| formula | symmetry | case | functional | wave-like tunneling fraction of κ<sub>L</sub> at 300 K from the Boltzmann transport equation with a machine learning potential and one element's atomic mass altered [%] | four-phonon scattering fraction for heat-carrying phonons at 300 K (BTE, MLIP, one element's mass changed) [%] | phonon mean free path at 50% cumulative lattice thermal conductivity at 300 K (BTE, machine-learning potential, one element's mass changed) [nm] | κ<sub>lat</sub>(300 K) along the a axis from the BTE with MLIP force constants and mass substitution on one element [W m-1 K-1] | b-axis lattice thermal conductivity κ<sub>lat</sub> at 300 K with mass substitution on one element (machine-learned interatomic potential, phonon BTE) [W m-1 K-1] | phonon thermal conductivity in the c direction at 300 K from the Boltzmann transport equation using a machine-learned interatomic potential, with one element's mass altered [W m-1 K-1] |
|---|---|---|---|---|---|---|---|---|---|
| MgZnSe2 | I-42d | temperature: 300, mass of: Zn, mass: 24.3 | Boltzmann equation in PET-MAD, on a structure that the potential relaxed and DFT didn't, with Zn's mass set to 24.3 | 1.29 | 13.8 | 148.4 | 22.44 | 22.44 | 21.52 |
| NaDyF<sub>4</sub> | Pnma, no. 62 | temperature: 300, mass of: Na, mass: 39.1 | Boltzmann equation in PET-OMat, on a structure that the potential relaxed and DFT didn't, with Na's mass set to 39.1 | 34.00 | 19.0 | 3.7 | 1.37 | 2.07 | 1.05 |
| zinc germanate | Fd-3m, no. 227 | temperature: 300, mass of: Zn, mass: 24.3 | Boltzmann equation in PET-MAD, on a structure that the potential relaxed and DFT didn't, with Zn's mass set to 24.3 | 5.23 | 5.2 | 46.1 | 14.20 | 14.20 | 14.20 |
| Li<sub>3</sub>Nb<sub>4</sub>Ru<sub>3</sub>RhSn<sub>4</sub> | P-43m, no. 215 | temperature: 300, mass of: Sn, mass: 72.6 | Boltzmann equation in PET-MAD, on a structure that the potential relaxed and DFT didn't, with Sn's mass set to 72.6 | 4.08 | 3.8 | 40.2 | 6.37 | 6.37 | 6.37 |
| LiYSn | F-43m, no. 216 | temperature: 300, mass of: Li, mass: 60.0 | Boltzmann equation in PET-MAD, on a structure that the potential relaxed and DFT didn't, with Li's mass set to 60 | 2.00 | 14.0 | 45.7 | 3.62 | 3.62 | 3.62 |
| La1 O2 P2 Y1 Zn2 | R3m | temperature: 300, mass of: Y, mass: 138.9 | Boltzmann equation in PET-MAD, on a structure that the potential relaxed and DFT didn't, with Y's mass set to 138.9 | 2.55 | 7.1 | 37.7 | 7.27 | 7.27 | 3.31 |
| Li<sub>3</sub>Lu<sub>3</sub>Te<sub>2</sub>O<sub>12</sub> | Ia-3d, no. 230 | temperature: 300, mass of: Te, mass: 96.0 | Boltzmann equation in PET-MAD, on a structure that the potential relaxed and DFT didn't, with Te's mass set to 96 | 13.53 | 2.5 | 139.6 | 5.58 | 5.58 | 5.58 |
| TiMgSb2O8 | Cmmm | temperature: 300, grain: 20, mass of: Ti, mass: 121.8 | Boltzmann equation in PET-MAD, on a structure that the potential relaxed and DFT didn't, with Ti's mass set to 121.8 | 1.78 | 5.7 | 52.1 | 12.70 | 21.32 | 22.68 |